Simulation summary

crystal; case; method; remark; result
amorphous In-Ga-Zn oxide (In:Ga:Zn = 1:1:4); "O atom (bonded to 2 Ga and 2 Zn; 2.80 Å from the defect) at an O vacancy (charge 0; the missing O was bonded to 2 Ga and 1 Zn; nearest metals Ga at 1.4 Å, Ga at 1.6 Å, Zn at 1.7 Å, Ga at 3.1 Å and Ga at 3.5 Å)"; HSE06 on r²SCAN geometries; "such values missed their lab check; a learned potential made the glass"; ¹⁷O C_Q 4.20 MHz
amorphous In-Ga-Zn oxide (In:Ga:Zn = 1:3:6); O atom (bonded to 1 Ga and 3 Zn at 1.87 to 2.11 Å), defect-free, quenched sample 4; HSE06 on r²SCAN geometries; "such values missed their lab check; a learned potential made the glass"; ¹⁷O C_Q -3.37 MHz
amorphous gallium-zinc oxide (5:1 Ga:Zn); "O atom (bonded to 3 Ga; to 4 Ga without the defect; 2.27 Å from the defect) at an O vacancy holding one H (charge +1; as H on metal; the missing O was bonded to 3 Ga; nearest metals Ga at 2.0 Å, Ga at 2.4 Å, Ga at 2.5 Å, Ga at 3.1 Å and Zn at 3.5 Å)"; HSE06 on r²SCAN geometries; "such values missed their lab check; a learned potential made the glass"; ¹⁷O C_Q 5.39 MHz
amorphous oxide with a metal composition of In:Ga:Zn = 4:2:3; "O atom (bonded to 2 In and 2 Ga; to 1 In and 2 Ga without the defect; 3.23 Å from the defect) at an O vacancy holding one H (charge -1; as H on metal; the missing O was bonded to 2 In and 1 Zn; nearest metals In at 1.7 Å, In at 2.1 Å, Zn at 2.1 Å, In at 3.4 Å and In at 3.5 Å)"; LAK on r²SCAN geometries; "such values missed their lab check; a learned potential made the glass; metals trap two of the electrons, and in HSE06 such forms are almost never as stable as charge +1; the sign means little, as η is near 1"; ¹⁷O C_Q -2.82 MHz
amorphous indium-gallium oxide (1:1 In:Ga); O atom (bonded to 1 In and 2 Ga at 1.81 to 2.12 Å), defect-free, quenched sample 3; r2SCAN meta-GGA; "such values missed their lab check; a learned potential made the glass"; "¹⁷O C_Q 4.82 MHz; quadrupolar asymmetry 0.30"
low-density amorphous structure of InGaZnO4 at 5.53 grams per cubic centimetre; "O atom (bonded to 1 In, 2 Ga and 1 Zn; 3.75 Å from the defect) at an O vacancy holding one H (charge -1; as H on metal; the missing O was bonded to 2 In and 1 Zn; nearest metals In at 2.0 Å, In at 2.1 Å, Zn at 2.7 Å, Zn at 3.5 Å and In at 3.6 Å)"; LAK on r²SCAN geometries; "such values missed their lab check; a learned potential made the glass; it may ionize in a larger cell; metals trap two of the electrons, and in HSE06 such forms are almost never as stable as charge +1"; ¹⁷O C_Q 4.41 MHz
amorphous In-Ga-Zn oxide (In:Ga:Zn = 1:1:2); O atom (bonded to 4 Zn at 1.90 to 1.97 Å), defect-free, quenched sample 3; HSE06 on r²SCAN geometries; "such values missed their lab check; a learned potential made the glass"; ¹⁷O C_Q -2.62 MHz
amorphous indium-zinc oxide (1:1 In:Zn); "O atom (neighbours In at 2.06 Å (which has 5 O), In at 2.14 Å (5 O), In at 2.19 Å (6 O); 3.16 Å from the defect) at an O vacancy (charge 0; the missing O was bonded to 3 In and 1 Zn; nearest metals In at 2.0 Å, In at 2.4 Å, Zn at 2.6 Å, In at 2.8 Å and Zn at 3.4 Å)"; LAK on r²SCAN geometries; "such values missed their lab check; a learned potential made the glass"; "¹⁷O C_Q 2.80 MHz; quadrupolar asymmetry 0.35"
am-In2O3; "O atom (bonded to 4 In; 3.97 Å from the defect) at interstitial H (charge -1; as a hydroxyl; nearest metals In at 2.7 Å, In at 2.8 Å, In at 2.9 Å, In at 3.0 Å and In at 3.1 Å)"; r2SCAN meta-GGA; "such values missed their lab check; a learned potential made the glass; it may ionize in a larger cell; metals trap two of the electrons, and in HSE06 such forms are almost never as stable as charge +1"; "¹⁷O C_Q 3.11 MHz; quadrupolar asymmetry 0.82"
amorphous In-Zn oxide (In:Zn = 1:3); "O atom (bonded to 4 Zn; 3.04 Å from the defect) at interstitial H (charge -1; as H on metal; nearest metals Zn at 1.6 Å, Zn at 1.7 Å, Zn at 2.6 Å, Zn at 2.6 Å and Zn at 2.8 Å)"; HSE06 on r²SCAN geometries; "such values missed their lab check; a learned potential made the glass; usually not the lowest form at this charge; includes a lasting rearrangement of the glass"; ¹⁷O C_Q -1.92 MHz
amorphous In-Ga-Zn oxide (In:Ga:Zn = 1:2:1); "O atom (bonded to 1 In, 1 Ga and 1 Zn; 2.85 Å from the defect) at an O vacancy holding two H (charge +2; as one H on metal and a hydroxyl; the missing O was bonded to 1 In, 2 Ga and 1 Zn; nearest metals Ga at 1.7 Å, Ga at 2.2 Å, In at 2.4 Å, Zn at 2.5 Å and Zn at 3.6 Å)"; r2SCAN meta-GGA; "such values missed their lab check; a learned potential made the glass"; "¹⁷O C_Q 4.41 MHz; quadrupolar asymmetry 0.46"
amorphous oxide with a metal composition of In:Ga:Zn = 2:1:1; "O atom (bonded to 3 In and 1 Zn; 3.36 Å from the defect) at an O vacancy holding one H (charge +1; as H on metal; the missing O was bonded to 2 In and 2 Zn; nearest metals Zn at 1.8 Å, Zn at 2.0 Å, In at 2.3 Å, In at 2.6 Å and Ga at 3.4 Å)"; r2SCAN meta-GGA; "such values missed their lab check; a learned potential made the glass"; "¹⁷O C_Q 3.80 MHz; quadrupolar asymmetry 0.06"
amorphous In-Ga-Zn oxide (In:Ga:Zn = 4:1:1); O atom (bonded to 3 In at 2.05 to 2.16 Å), defect-free, quenched sample 2; r²SCAN with semicore states; "such values missed their lab check; a learned potential made the glass; the sign means little, as η is near 1"; ¹⁷O C_Q -4.26 MHz
am-Ga2O3; "O atom (bonded to 3 Ga; 3.79 Å from the defect) (the higher in coupling of 2 such) at interstitial H (charge -1; as H on metal; nearest metals Ga at 1.6 Å, Ga at 2.0 Å, Ga at 2.7 Å, Ga at 2.8 Å and Ga at 3.2 Å)"; r2SCAN meta-GGA; "such values missed their lab check; a learned potential made the glass; usually not the lowest form at this charge"; "¹⁷O C_Q 5.76 MHz; quadrupolar asymmetry 0.45"
amorphous gallium-zinc oxide (1:1 Ga:Zn); "O atom (bonded to 2 Ga and 2 Zn; 3.28 Å from the defect) at interstitial H (charge -1; as a hydroxyl; nearest metals Ga at 2.4 Å, Ga at 2.5 Å, Zn at 2.5 Å, Ga at 2.7 Å and Ga at 2.9 Å)"; HSE06 on r²SCAN geometries; "such values missed their lab check; a learned potential made the glass; metals trap two of the electrons, and in HSE06 such forms are almost never as stable as charge +1; includes a lasting rearrangement of the glass"; ¹⁷O C_Q 4.74 MHz
amorphous In-Ga-Zn oxide (In:Ga:Zn = 10:1:1); "O atom (bonded to 4 In; 2.53 Å from the defect) at an O vacancy (charge 0; the missing O was bonded to 4 In; nearest metals In at 2.0 Å, In at 2.0 Å, In at 2.5 Å, In at 3.0 Å and Zn at 3.4 Å)"; LAK on r²SCAN geometries; "such values missed their lab check; a learned potential made the glass; it may ionize in a larger cell"; ¹⁷O C_Q -1.75 MHz
amorphous oxide with a metal composition of In:Ga:Zn = 3:1:2; "O atom (bonded to 1 In, 1 Ga and 1 Zn; to 1 In and 3 Zn without the defect; 3.36 Å from the defect) at interstitial H (charge +1; as a hydroxyl; nearest metals Zn at 2.4 Å, In at 2.5 Å, Ga at 2.6 Å, Ga at 2.9 Å and In at 2.9 Å)"; r2SCAN meta-GGA; "such values missed their lab check; a learned potential made the glass; includes a lasting rearrangement of the glass"; "¹⁷O C_Q -4.06 MHz; quadrupolar asymmetry 0.84"
amorphous oxide with a metal composition of In:Ga:Zn = 2:2:1; "O atom (bonded to 1 In and 2 Ga; 2.71 Å from the defect) at interstitial H (charge -1; as H on metal; nearest metals Zn at 1.8 Å, In at 1.8 Å, Ga at 2.5 Å, Ga at 3.1 Å and In at 3.2 Å)"; HSE06 on r²SCAN geometries; "such values missed their lab check; a learned potential made the glass; usually not the lowest form at this charge"; ¹⁷O C_Q 5.59 MHz
amorphous indium-gallium oxide (3:1 In:Ga); "O atom (bonded to 2 In and 1 Ga; 2.77 Å from the defect) at an O vacancy holding one H (charge +1; as H on metal; the missing O was bonded to 1 In and 2 Ga; nearest metals Ga at 1.7 Å, In at 2.2 Å, Ga at 2.4 Å, Ga at 2.7 Å and Ga at 3.5 Å)"; LAK on r²SCAN geometries; "such values missed their lab check; a learned potential made the glass"; ¹⁷O C_Q 4.93 MHz
amorphous indium-gallium oxide (1:2 In:Ga); "O atom (bonded to 2 In and 1 Ga; 3.99 Å from the defect) at an O vacancy (charge 0; the missing O was bonded to 2 In and 2 Ga; nearest metals Ga at 1.5 Å, In at 1.9 Å, In at 2.3 Å, Ga at 2.5 Å and Ga at 3.4 Å)"; LAK on r²SCAN geometries; "such values missed their lab check; a learned potential made the glass"; ¹⁷O C_Q 4.41 MHz
amorphous oxide with a metal composition of In:Ga:Zn = 3:2:1; O atom (bonded to 3 In and 1 Zn at 2.09 to 2.22 Å), defect-free, quenched sample 1; r2SCAN meta-GGA; "such values missed their lab check; a learned potential made the glass"; "¹⁷O C_Q 3.65 MHz; quadrupolar asymmetry 0.70"
amorphous gallium-zinc oxide (1:2 Ga:Zn); "O atom (bonded to 2 Ga and 2 Zn; 2.90 Å from the defect) at an O vacancy holding one H (charge +1; as H on metal; the missing O was bonded to 2 Ga and 1 Zn; nearest metals Ga at 1.8 Å, Zn at 1.9 Å, Zn at 2.5 Å, Ga at 3.2 Å and Zn at 3.6 Å)"; LAK on r²SCAN geometries; "such values missed their lab check; a learned potential made the glass; includes a lasting rearrangement of the glass"; ¹⁷O C_Q -2.75 MHz
amorphous indium-zinc oxide (1:2 In:Zn); "O atom (bonded to 3 In and 1 Zn; 3.75 Å from the defect) at an O vacancy (charge +2; the missing O was bonded to 3 In and 1 Zn; nearest metals In at 2.3 Å, Zn at 2.5 Å, In at 2.7 Å, In at 3.2 Å and In at 3.3 Å)"; LAK on r²SCAN geometries; "such values missed their lab check; a learned potential made the glass"; ¹⁷O C_Q 4.45 MHz
amorphous oxide with a metal composition of In:Ga:Zn = 1:3:2; O atom (bonded to 2 Ga and 1 Zn at 1.83 to 1.93 Å), defect-free, quenched sample 2; r²SCAN with semicore states; "such values missed their lab check; a learned potential made the glass"; ¹⁷O C_Q 5.13 MHz